According to r²SCAN+rVV10, NaCu3S2 [I-42d] has a volume of 16.7 Å³ per atom.